PBEsol ΔSCF on r2SCAN geometries gives C on Al's site next to Si on Al's site in α-Al2O3 (space group R-3c) (charge +2, atom: C with 3 O at 1.30 Å, part of the defect) (remark: such values missed their lab check; less sure, as charge may have moved towards the hole) a core-level C 1s binding-energy shift (relative to C on Al's site at charge +1) of 0.35 eV.

HSE06 ΔSCF on r2SCAN+rVV10 geometries gives a C atom (in C11H25HfN3; bonded to 3 H and N; 3.0 Å above the adsorbate-free surface's top heavy atom; one of 5 alike) of reacted HfCp(NMe2)3 (turned into C11H25HfN3 (with H2 from the slab, on O)) on α-quartz SiO2(0001) with a geminal silanol density of 9.7 nm⁻² (coverage 0.70 per nm²) (remark: not checked against measurements; other products may be lower) a core-level C 1s binding-energy shift (relative to C bonded to 3 H and N in gaseous HfCp(NMe2)3) of 1.13 eV.

RPBE ΔSCF on r2SCAN+rVV10 geometries gives a C atom (in C4H12N2Sn; bonded to 3 H and N; one of 4 alike) of reacted Sn(NMe2)4 (split into C4H12N2Sn (on W) and 2 × C2H6N (on W)) on clean W(110) surface (coverage 0.88 per nm²) (remark: not checked against measurements; other products may be lower; the hole is probably overscreened in this small cell; a charge-transfer final state, so the main line may lie higher) a core-level C 1s binding-energy shift (relative to C bonded to 3 H and N in gaseous Sn(NMe2)4, after adding the adsorbate-free surface's work function) of -0.07 eV.

PBEsol ΔSCF on r2SCAN+rVV10 geometries gives a C atom (in C2H6N; bonded to 3 H and N; one of 2 alike) of reacted Sn(NMe2)4 (split into C6H18N3Sn (on Ru) and C2H6N (on Ru)) on bare Ru(0001) (coverage 0.99 per nm²) (remark: not checked against measurements; other products may be lower) a core-level C 1s binding-energy shift (relative to C bonded to 3 H and N in gaseous Sn(NMe2)4, after adding the adsorbate-free surface's work function) of -0.63 eV.

HSE06 ΔSCF on r2SCAN+rVV10 geometries gives a C atom (bonded to 3 H and C; 0.7 Å above the adsorbate-free surface's top heavy atom) of intact adsorbed AlEt3 on bare amorphous InGaZnO4 (coverage 0.86 per nm²) (remark: not checked against measurements; one small patch, and a learned potential made the glass; at best metastable, as a reacted form is lower) a core-level C 1s binding-energy shift (relative to C bonded to 3 H and C in gaseous AlEt3) of 0.73 eV.

RPBE ΔSCF on r2SCAN+rVV10 geometries gives a C atom (bonded to 3 H and C; C-C 1.53 Å) of intact adsorbed AlEt3 on clean Ir(111) surface (coverage 0.98 per nm²) (remark: not checked against measurements; partly dissociated, with a bond stretched by over 18%) a core-level C 1s binding-energy shift (relative to C bonded to 3 H and C in gaseous AlEt3, after adding the adsorbate-free surface's work function) of -0.81 eV.

PBEsol ΔSCF on r2SCAN+rVV10 geometries predicts that a C atom (in C9H24HfN3; bonded to 3 H and N; C-N 1.46 Å; one of 2 alike) of the adsorbed product of the step O-H* + Hf(NEtMe)4 → O-Hf(NEtMe)3* + HNEtMe on (111) facet of In2O3 in the bixbyite structure, hydroxylated to 3.4 bridging OH per nm² (coverage 0.56 per nm²) (remark: not checked against measurements; the product may have lower forms) has a core-level C 1s binding-energy shift (relative to C bonded to 3 H and N in gaseous Hf(NEtMe)4) of -0.90 eV.

HSE06 ΔSCF on r2SCAN+rVV10 geometries predicts that a C atom (bonded to 3 H and N; one of 10 alike) of intact adsorbed Ta(NMe2)5 on HfO2(-111) (monoclinic, hydroxylated, 2.3 terminal OH nm⁻² + 2.3 bridging OH nm⁻²) (coverage 0.76 per nm²) (remark: not checked against measurements; at best metastable, as a reacted form is lower) has a core-level C 1s binding-energy shift (relative to C bonded to 3 H and N in gaseous Ta(NMe2)5) of -0.66 eV.

PBEsol ΔSCF on r2SCAN+rVV10 geometries predicts that a C atom (bonded to H, 2 C and Hf; C-C 1.42 to 1.47 Å, C-Hf 2.47 Å) of intact adsorbed HfCp2Me2 on clean Mo(110) surface (coverage 0.89 per nm²) (remark: not checked against measurements; partly dissociated, with a bond stretched by over 18%; at best metastable, as a reacted form is lower) has a core-level C 1s binding-energy shift (relative to C bonded to H, 2 C and Hf in gaseous HfCp2Me2, after adding the adsorbate-free surface's work function) of -1.30 eV.

PBEsol ΔSCF on r2SCAN+rVV10 geometries gives a C atom (in C6H18N3Sn; bonded to 3 H and N; one of 6 alike) of reacted Sn(NMe2)4 (split into C6H18N3Sn (on Co and Si) and C2H6N (on Si)) on Si-terminated bare CoSi2(111) surface (outermost trilayer Si-Co-Si) (coverage 0.91 per nm²) (remark: not checked against measurements; other products may be lower) a core-level C 1s binding-energy shift (relative to C bonded to 3 H and N in gaseous Sn(NMe2)4, after adding the adsorbate-free surface's work function) of -0.19 eV.

PBEsol ΔSCF on r2SCAN+rVV10 geometries predicts that a C atom (in C9H24HfN3; bonded to 3 H and N; one of 3 alike) of the adsorbed product of the step Si-H* + Hf(NEtMe)4 → Si-Hf(NEtMe)3* + HNEtMe on silicon (100) surface in the 2×1 reconstruction with one hydrogen atom bonded to each dimer atom (coverage 0.85 per nm²) (remark: not checked against measurements; the product may have lower forms) has a core-level C 1s binding-energy shift (relative to C bonded to 3 H and N in gaseous Hf(NEtMe)4) of -0.42 eV.

PBEsol ΔSCF on r2SCAN geometries gives As_C in diamond (carbon) (charge +1, atom: C with 3 C at 1.52 Å and 1 As at 1.77 Å, 1.8 Å from the defect) (remark: such values missed their lab check) a core-level C 1s binding-energy shift (relative to the perfect crystal) of 0.77 eV.

r2SCAN ΔSCF on r2SCAN+rVV10 geometries gives a C atom (in C2H5S; bonded to 3 H and C) of the adsorbed product of the step EtSH → SEt* + H* (EtSH dissociates at a bond to H) on clean Co(0001) surface (coverage 1.19 per nm²) (remark: not checked against measurements; the product may have lower forms; the hole is probably overscreened in this small cell) a core-level C 1s binding-energy shift (relative to C bonded to 3 H and C in gaseous EtSH, after adding the adsorbate-free surface's work function) of -0.96 eV and a final-state (screening) part of the C 1s shift (relative to C bonded to 3 H and C in gaseous EtSH, after adding the adsorbate-free surface's work function) of -2.11 eV.

HSE06 ΔSCF gives a C atom (bonded to 3 Si at 1.88 Å; 0.0 Å from the defect's centre; 0.4 Å into the amorphous SiO2 from the interface at the Si face (0001) of 4H-SiC) at a C dangling bond (backed by three Si, a C adatom on the hollow site) (charge -1; 0.4 Å into the amorphous SiO2 from the interface at the Si face (0001) of 4H-SiC) in a stack of model 4 of SiO2 on polar 4H-SiC surfaces (remark: atoms' shifts narrowly missed their lab check; one small model of the interface) a core-level C 1s binding-energy shift (relative to the same atom without the defect) of -1.98 eV.

PBEsol ΔSCF on r2SCAN+rVV10 geometries gives a C atom (in C9H24HfN3; bonded to 3 H and N; one of 3 alike) of the adsorbed product of the step O-H* + Hf(NEtMe)4 → O-Hf(NEtMe)3* + HNEtMe on hydroxylated monoclinic ZrO2(-111), with 4.5 bridging OH per nm² (coverage 0.75 per nm²) (remark: not checked against measurements; the product may have lower forms) a core-level C 1s binding-energy shift (relative to C bonded to 3 H and N in gaseous Hf(NEtMe)4) of -0.45 eV.

r2SCAN ΔSCF on r2SCAN+rVV10 geometries gives a C atom (in C2H3O2; bonded to 3 H and C) of reacted acetic acid (split into C2H3O2 (on Zn) and H (on O)) on hydroxylated (0001) surface of wurtzite ZnO with 5.6 bridging OH groups per nm² (coverage 0.92 per nm²) (remark: not checked against measurements; the slab has an unscreened polarization field; other products may be lower) a core-level C 1s binding-energy shift (relative to C bonded to 3 H and C in gaseous AcOH) of -2.54 eV, an initial-state part of the C 1s shift (relative to C bonded to 3 H and C in gaseous AcOH) of -1.27 eV and a final-state (screening) part of the C 1s shift (relative to C bonded to 3 H and C in gaseous AcOH) of -1.27 eV.